DFT results

We ran r²SCAN+rVV10 on the etch step (*O)3Si(CF3) + HF(g) + H2O(g) → (*O)2SiF(CF3) + *OH + H2O(g) (HF breaking the Si-O back bond, with H2O as the proton's relay) on α-cristobalite SiO2(101) with 4.9 single silanols per nm² (1.63 nm² cell) (remark: the saddle may be that of another motion; charges from the smooth valence density) and found that its Bader charge of the reacting Si atom at the transition state is 3.14 e and its Bader charge of the reacting F atom at the transition state is -0.83 e.